harmonic transition-state theory on RPBE//rev-vdW-DF2 run on step from cyclo[C(CHO)CHCHCHCH]* and O* (initial state) to cyclo[C(CO)CHCHCHCH]* and OH* (final state) on the Ir(100) facet finished: log10 of the forward rate constant in s⁻¹ at 200 °C, per site at unit coverages = 5.6, log10 of the forward rate constant in s⁻¹ at 300 °C, per site at unit coverages = 6.8, log10 of the forward rate constant in s⁻¹ at 400 °C, per site at unit coverages = 7.7, log10(k_rev/s⁻¹) at 300 °C, per site at unit coverages = 2.6
harmonic transition-state theory on rev-vdW-DF2 run on reaction Ru(PhEt)(chd)* → Ru(cyclo[CH2CHCHCHCHCH])(PhEt)* + H* on Ru(0001) precovered with 7.5 CO per nm², 1.59 nm² cell, PhEt: ethylbenzene, chd: 1,3-cyclohexadiene (remark: this method missed its lab check on clean surfaces' barriers; may be too fast, as any rise to the separated fragments isn't counted) finished: log10 of the forward rate constant in s⁻¹ at 200 °C = 6.9, log10 of the forward rate constant in s⁻¹ at 300 °C = 8.0, log10 of the forward rate constant in s⁻¹ at 400 °C = 8.7
harmonic transition-state theory on optB88-vdW//rev-vdW-DF2 run on C2H4* → 2 CH2* on Al-terminated NiAl(100) (remark: the same calculation in rev-vdW-DF2 missed its lab check on barriers) finished: log10 of the forward rate constant in s⁻¹ at 200 °C = -3.1, log10 of the forward rate constant in s⁻¹ at 300 °C = -0.2, log10 of the forward rate constant in s⁻¹ at 400 °C = 1.8, log10(k_rev/s⁻¹) at 300 °C, per site at unit coverages = -4.8, reactive sticking coefficient at 300 °C (log10) = -0.8
harmonic transition-state theory on r²SCAN+rVV10//rev-vdW-DF2 run on elementary step *AlH(acac) → *AlH + *acac on the Al/Ru termination of RuAl(110), acac: acetylacetonate (remark: the same calculation in rev-vdW-DF2 missed its lab check on barriers; DFT didn't follow the whole path; the slab's lower magnetic state isn't used) finished: log10 of the forward rate constant in s⁻¹ at 200 °C = -5.3, log10 of the forward rate constant in s⁻¹ at 300 °C = -2.4, log10 of the forward rate constant in s⁻¹ at 400 °C = -0.3, log10(k_rev/s⁻¹) at 300 °C, per site at unit coverages = 6.8
harmonic transition-state theory on r²SCAN+rVV10//rev-vdW-DF2 run on reaction Hf(cyclo[CCHCHCHCH])Cp(NH)Cl* → Hf(cyclo[CCHCHCHCH])Cp(NH)* + Cl* on Hf/N-terminated HfN(100) (remark: the same calculation in rev-vdW-DF2 missed its lab check on barriers) finished: log10 of the forward rate constant in s⁻¹ at 200 °C = 1.7, log10 of the forward rate constant in s⁻¹ at 300 °C = 3.5, log10 of the forward rate constant in s⁻¹ at 400 °C = 4.7, log10(k_rev/s⁻¹) at 300 °C, per site at unit coverages = -1.7
harmonic transition-state theory on r²SCAN+rVV10//rev-vdW-DF2 run on cleavage of HCOOH* into COOH* and H* on the (111) face of rhodium predosed with 2.5 Me-amd per square nanometre, 1.57 nm² cell, Me-amd: N,N'-dimethylacetamidinate (remark: the same calculation in rev-vdW-DF2 missed its lab check on clean surfaces' barriers; the barrier may be too high, as the path starts above the reactants' lowest state; the slab's lower magnetic state isn't used) finished: log10 of the forward rate constant in s⁻¹ at 200 °C = 9.3, log10 of the forward rate constant in s⁻¹ at 300 °C = 9.6, log10 of the forward rate constant in s⁻¹ at 400 °C = 9.8, log10(k_rev/s⁻¹) at 300 °C, per site at unit coverages = 2.0
harmonic transition-state theory on rev-vdW-DF2 run on reaction Mo(CH2CHCH2)Cp(CO)* → Mo(CH2CHCH2)(CO)* + (Cp)* on Mo(111) (remark: this method missed its lab check on barriers; an adsorbate's ring lies on the surface, and has nearly left its metal; DFT didn't follow the whole path) finished: log10 of the forward rate constant in s⁻¹ at 200 °C = 9.4, log10 of the forward rate constant in s⁻¹ at 300 °C = 10.2, log10 of the forward rate constant in s⁻¹ at 400 °C = 10.7
harmonic transition-state theory on optB88-vdW//rev-vdW-DF2 run on the reaction SiH2Cl2* → SiH2Cl* + Cl* on Si-terminated Mo3Si(110) precovered with 8.9 Si per nm², 1.35 nm² cell (remark: the same calculation in rev-vdW-DF2 missed its lab check on clean surfaces' barriers) finished: log10 of the forward rate constant in s⁻¹ at 200 °C = 4.6, log10 of the forward rate constant in s⁻¹ at 300 °C = 5.8, log10 of the forward rate constant in s⁻¹ at 400 °C = 6.7, log10(k_rev/s⁻¹) at 300 °C, per site at unit coverages = 0.9, reactive sticking coefficient at 300 °C (log10) = -5.3
harmonic transition-state theory on rev-vdW-DF2 run on Al(CH3)2Cl(ads) → Al(CH3)Cl(ads) + CH3(ads) on θ-CuAl2(001) (Al-terminated, Cl precoverage 8.2 nm⁻²), 1.46 nm² cell (remark: this method missed its lab check on clean surfaces' barriers; the surface itself rearranges; the layer rearranges into a higher form than its reference, and a lower one may exist; only an estimate, as no saddle converged; may be too fast, as any rise to the separated fragments isn't counted) finished: log10 of the forward rate constant in s⁻¹ at 200 °C = -10.5, log10 of the forward rate constant in s⁻¹ at 300 °C = -7.0, log10 of the forward rate constant in s⁻¹ at 400 °C = -4.6, log10(s_r) at 300 °C, with s_r the reactive sticking coefficient without blocking by the layer = -20.4
harmonic transition-state theory on optB88-vdW//rev-vdW-DF2 run on the reaction Ni(CH2CHCH2)(CH2CHCH)* → Ni(CH2CHCH2)* + CH2CHCH* on Al-terminated Ni2Al3(10-11) (remark: the same calculation in rev-vdW-DF2 missed its lab check on barriers; the saddle has no imaginary mode on a rigid slab; the barrier may be far too high, as the path may not begin at the reactant's lowest pose) finished: log10 of the forward rate constant in s⁻¹ at 200 °C = 9.3, log10 of the forward rate constant in s⁻¹ at 300 °C = 10.1, log10 of the forward rate constant in s⁻¹ at 400 °C = 10.6, log10(k_rev/s⁻¹) at 300 °C, per site at unit coverages = 8.7
harmonic transition-state theory on r²SCAN+rVV10//rev-vdW-DF2 run on SiH4(ads) → SiH3(ads) + H(ads) on iPr-dad-precovered (0.6 nm⁻²) Ni/Si-terminated NiSi(111), 1.54 nm² cell, iPr-dad: 1,4-diisopropyl-1,4-diazabutadiene (remark: the same calculation in rev-vdW-DF2 missed its lab check on clean surfaces' barriers) finished: log10 of the forward rate constant in s⁻¹ at 200 °C = 11.2, log10 of the forward rate constant in s⁻¹ at 300 °C = 11.0, log10 of the forward rate constant in s⁻¹ at 400 °C = 10.9, log10(k_rev/s⁻¹) at 300 °C, per site at unit coverages = -0.5, log10(s_r) at 300 °C, with s_r the reactive sticking coefficient without blocking by the layer = -0.4
harmonic transition-state theory on RPBE//rev-vdW-DF2 run on the reaction CCCCC* → CCC* + C2* on Al/Cu-terminated η2-CuAl(001) (axes b < c < a) (remark: the barrier may be far too high, as the path may not begin at the reactant's lowest pose) finished: log10 of the forward rate constant in s⁻¹ at 200 °C = -7.6, log10 of the forward rate constant in s⁻¹ at 300 °C = -4.0, log10 of the forward rate constant in s⁻¹ at 400 °C = -1.5, log10(k_rev/s⁻¹) at 300 °C, per site at unit coverages = 7.4